At the r²SCAN level, SrCu₂In₅ in Immm, No. 71 shows a Re(ε) at 633 nm of -20 and an Im(ε) at 633 nm of 31.
At the r²SCAN level, ScZnGa in P6̄m2, No. 187 shows a density of states at the Fermi level of 0.56 per eV per atom.
At the r²SCAN level, Sr₂Cu₄GaSn₃ in P4̄m2, No. 115 shows an absorption cross section per unit volume of a small sphere in water from 400 to 700 nm of 27 μm²/μm³ and an absorption cross section per unit volume of a small sphere in water from 700 to 1350 nm of 5.3 μm²/μm³.
At the r²SCAN level, Zr3Ti3Sn2Si in P-62m shows a volume of 19.8 Å³ per atom.